First-principles data

According to HLE17, a Se dopant on a vanadium site in lutetium orthovanadate (C2/c) (sublattice concentration 1/4) has a net spin moment of the cell of 1 μB and a largest spin moment on one atom of 0.269 μB.